Calculated properties

When Mg1 Se5 Sr4 (space group R-3m) is calculated with GGA-PBEsol (remark: without LO-TO splitting), the top zone-centre optical mode is 256 cm-1.
We ran PET-OMAD-S (machine-learned potential) on Cd4 Hg2 S1 Te5 (space group P3m1) and found that its c44 is 11.11 GPa, its VRH Poisson's ratio is 0.360, its polycrystalline longitudinal sound velocity is 3.009 km s⁻¹, its v_t (polycrystal) is 1.408 km s⁻¹ and its θ_D from elastic constants is 147.4 K.
When Nb1 Ni3 (space group Pmmn) (+0.8% (010) biaxial strain) is calculated with PET-OMat-S (machine-learned potential), the frequency of the lowest Γ-point optical mode (negative values denote imaginary frequencies) is 126.1 cm-1.
We ran r²SCAN on Cd3Mg3S5Te (space group P3m1) and found that its V/N is 25 Å^3/atom.
When CsSbI6 (space group R-3m) is calculated with GGA-PBEsol, the K_0 is 16 GPa.
We ran PET-MAD-S 1.6+D3(BJ) (machine-learned potential) on TeI3 (space group Cm) (on the lattice of TeBr3) and found that its frequency of the lowest Γ-point optical mode (negative values denote imaginary frequencies) is 37.67 cm-1.
When Co1 Fe2 (space group Cmmm) is calculated with EAM (force field), the V/N is 11 Å^3/atom.
We ran HSE03 on Al1 Cu1 Ni2 (space group P4/mmm) and found that its D(E) averaged from about 0.2 eV below to about 0.2 eV above E_F is 0.194 states/eV per atom and its average Fermi velocity is 5.924 10⁵ m/s.
We ran PET-OMAD-S+D3(BJ) (machine-learned potential) on In2 S1 Se2 (space group R-3m) (remark: without LO-TO splitting) and found that its top zone-centre optical mode is 227 cm-1.
When As1 Mg2 Ni4 P3 (space group Amm2) (shear strain of +3.6% between the [100] and [001] directions) is calculated with MACE-MPA-0 (machine-learned potential), the energy difference ΔE with respect to the unstrained lattice is 0.215 meV atom⁻¹ and the τ_shear is 0.205 GPa.
We ran MN15-L on zinc-blende GaAs (space group F-43m) (uniaxial strain ε = +1.5% along [001]) and found that its theoretical band gap is 1.5 eV. When unstrained GaAs (sphalerite, F-43m) is measured, the band gap is 1.43 eV (at Γ).
We ran GGA-PBEsol on C15 TiCo2 (shear strain of +1.8% between the [001] and [110] directions) and found that its D(E) averaged from about 0.2 eV below to about 0.2 eV above E_F is 1.382 states/eV per atom, its energy difference ΔE with respect to the unstrained lattice is 1.692 meV atom⁻¹ and its τ_shear is 2.558 GPa.
When Sr2BiSb2 (space group Immm) is calculated with AM05+U, the theoretical band gap is 0.0 eV.
We ran DD-r2SCANH on F7 In1 Sc2 (space group Cmmm) and found that its theoretical band gap is 6.5 eV.
We ran MACE-MPA-0 (machine-learned potential) on Ag1 Rh1 S2 (space group R-3m) and found that its E_form is -0.3 eV atom⁻¹.
When Be1 S2 Se2 Zn3 (space group Cmm2) (+1% biaxial strain in (001), no Poisson relaxation) is calculated with GGA-PBEsol, the theoretical smallest direct gap is 2.038 eV.
We ran PET-MAD-S 1.6 (machine-learned potential) on C9 Si1 Sn2 (space group P3m1) (remark: without LO-TO splitting) and found that its top zone-centre optical mode is 1792 cm-1.
When K1 Na1 Sc1 Se4 Y1 (space group P2/m) is calculated with GGA-PBEsol, the static k value is 18.
We ran r²SCAN on K1 Sb1 Te2 (space group R3m) and found that its frequency of the lowest Γ-point optical mode (negative values denote imaginary frequencies) is 61.60 cm-1, its directionally averaged lattice thermal conductivity κ_L at 300 K is 1.018 W/(m·K), its κ_lat ⊥ c at 300 K is 1.152 W/(m·K), its phonon thermal conductivity along the c-axis at 300 K is 0.750 W/(m·K) and its average κ_L at 300 K (isotopically pure) is 1.021 W/(m·K).
We ran r²SCAN on Co1 Ni1 Zn1 Zr1 (space group F-43m) and found that its V/N is 14 Å^3/atom.
We ran GGA-PBEsol on Au1 Mg1 Zn1 Zr1 (space group F-43m) (same cell size and shape as MgZrAuAg) (remark: without LO-TO splitting) and found that its top zone-centre optical mode is 234 cm-1.
When B1 Ga2 Ru2 Y1 (space group P4/mmm) is calculated with MS2, the E_form is -0.6 eV atom⁻¹.
We ran HSE06 on Ba2 S1 Te1 (space group P4/mmm) and found that its theoretical band gap is 2.5 eV.
We ran N12 on Ba2PbV6O18 (space group C222) and found that its E_form is -2.4 eV atom⁻¹.
We ran GGA-PBEsol on Au1 Nd2 Si2 Zn1 (space group P-6m2) (pressure: 4 GPa) and found that its cell parameter a is 4.222 angstrom, its lattice constant c is 7.804 angstrom, its volumetric mass density is 8.365 g/cc, its average nearest-neighbor distance is 2.662 angstrom, its minimum distance from Si to its nearest neighbors is 2.438 angstrom and its first-shell Si bond distance (max.) is 2.438 angstrom.
We ran r²SCAN on Ga2 Y1 Zn1 (space group P4/mmm) and found that its D(E) averaged from about 0.2 eV below to about 0.2 eV above E_F is 0.270 states/eV per atom, its average Fermi velocity is 9.149 10⁵ m/s, its orientationally averaged unscreened plasma frequency is 5.807 eV, its intraband plasma frequency ω_p (E ∥ ab) is 5.721 eV, its c-axis Drude plasma frequency is 5.976 eV and its directionally averaged resistivity–mean free path product is 14.45 10⁻¹⁶ Ω m².
When alpha-SnS (space group Pnma) (+3% biaxial strain in the (100) plane) is calculated with r²SCAN, the energy difference ΔE with respect to the unstrained lattice is 9.219 meV atom⁻¹ and the mean in-plane stress (negative in compression) is 1.831 GPa.
We ran MS0 on F2 H1 Na3 (space group P-3m1) and found that its E_form is -2.0 eV atom⁻¹.
When Ni2 Ti1 (space group Fd-3m) (uniaxial strain ε = +1.6% along [001]) is calculated with r²SCAN, the V/N is 12 Å^3/atom.
We ran r²SCAN on ZrNbMoPd (space group F-43m) and found that its electron-phonon coupling parameter is 0.443 and its electron mean free path at 300 K is 4.119 nm.
We ran vdW-DF2 on Cd1 Mg2 Se2 Te4 Zn3 (space group C2) and found that its E_form is -0.8 eV atom⁻¹.
When Bi2 O1 Se2 (space group C2/m) is calculated with HSE06+D3(BJ), the E_form is -0.7 eV atom⁻¹.